Calculated properties

r²SCAN on HSE06 geometries gives zinc incorporated on the silicon sublattice in 4H-SiC (4H polytype, charge 0, spin 1, on the hexagonal site of Si, about Cs symmetry, nucleus: C with 3 Si at 1.85 to 1.87 Å and 1 Zn at 2.12 Å, with the most spin) (remark: in a test radical the isotropic part was over 25% off the all-electron value) a ¹³C Fermi contact term a of 30.1 MHz and a b(¹³C) (where A∥ = a + 2b) of 18.1 MHz.